Computed values

ωB97M-V without VV10//ωB97X-D3(BJ) predicts that gaseous SeH(OSiMe3) (name: hydrido(trimethylsiloxo)selenium) (remark: not checked against measurements) has a mean static electronic polarizability of 14.0 Å³.
r²SCAN+rVV10 predicts that a surface Ir atom (bonded to 9 Ir, and to C of the adsorbate; 0.2 Å above the adsorbate-free surface's top heavy atom) beside reacted Co(CO)3(NO) (split into C2CoNO3 (on Ir) and CO (on Ir)) on bare (111)-oriented iridium surface (at a coverage of 0.98/nm²) (remark: other products may be lower) has a shortest bond length Ir-Ir of 2.70 Å, a longest bond length Ir-Ir of 2.84 Å and a bond length Ir-C (to the adsorbate) of 1.84 Å.
r²SCAN with semicore states gives a Zn atom (bonded to 4 O at 1.94 to 2.03 Å) in amorphous In-Zn oxide (In:Zn = 2:1) (defect-free, quenched sample 4) (remark: such values missed their lab check; a learned potential made the glass) a quadrupole coupling C_Q of ⁶⁷Zn of 11.3 MHz.
PBE0-D3(BJ)/SMD//B3LYP-D4 predicts that Si-Ge bond oxidation in an aqueous medium with H2SO5 as the oxidizing agent (SiGe represented by a SiH(GeH3)(OH)-GeH3 cluster) (3 additional explicit water molecules, 1 M preassociated etchant, stepwise oxidation) (remark: this method missed its lab check; the change with temperature is unreliable; ωB97M-V's barriers for Ge and SiGe are far above those from measured etch rates) has a log10 of the Eyring rate per bond in s⁻¹ (80 °C, 1 mol/L of preassociated etchant) of -0.1 and a log10 of the Eyring rate per bond in s⁻¹ (130 °C, 1 mol/L of preassociated etchant) of 0.4.